{"compound": "hcp aluminium", "system": "[1-100]–[0001] shear strain: +2.4%", "method": "LDA", "remark": "without LO-TO splitting", "highest zone-center phonon [cm-1]": 330}
{"compound": "SnMg2SiP4", "space_group": "I-4", "method": "MACE-MPA-0 (machine-learned potential)", "remark": "without LO-TO splitting", "highest zone-center phonon [cm-1]": 408}
{"compound": "Mo2W2S7Se", "space_group": "P3m1", "system": "+0.75% (0001) biaxial strain", "method": "r2SCAN+D3(BJ)", "remark": "without LO-TO splitting", "highest zone-center phonon [cm-1]": 468}
{"compound": "PbSiC3", "space_group": "R-3m", "method": "rVV10", "remark": "without LO-TO splitting", "highest zone-center phonon [cm-1]": 1525}
{"compound": "CsK2OI", "space_group": "P4/mmm", "method": "PBEsol", "remark": "without LO-TO splitting", "highest zone-center phonon [cm-1]": 175}
{"compound": "CdPbS2", "space_group": "Amm2", "method": "rVV10", "remark": "without LO-TO splitting", "highest zone-center phonon [cm-1]": 229}
{"compound": "AuFeF6", "space_group": "R-3", "system": "+0.8% (10-10) biaxial strain", "method": "r2SCAN", "remark": "without LO-TO splitting", "highest zone-center phonon [cm-1]": 511}
{"compound": "titanium orthosilicate", "space_group": "C222_1", "method": "r2SCAN", "remark": "without LO-TO splitting", "highest zone-center phonon [cm-1]": 1161}
{"compound": "Ga2Sb", "space_group": "P6_3/mmc", "system": "ε = +2.4% along [0001], all other strain components zero", "method": "r2SCAN", "remark": "without LO-TO splitting", "highest zone-center phonon [cm-1]": 127}
{"compound": "Zn2NiCoZr2Sc2", "space_group": "I4mm", "system": "at 8 GPa", "method": "HSE06", "remark": "without LO-TO splitting", "highest zone-center phonon [cm-1]": 289}
{"compound": "VMgO3", "space_group": "Cmcm", "system": "[001] axis strained uniaxially by -3%", "method": "PET-OMat-S+D3(BJ) (machine-learned potential)", "remark": "without LO-TO splitting", "highest zone-center phonon [cm-1]": 963}
{"compound": "CaCo2Si2", "space_group": "I4/mmm", "system": "-2.4% biaxial strain in the (001) plane", "method": "PBEsol", "remark": "without LO-TO splitting", "highest zone-center phonon [cm-1]": 425}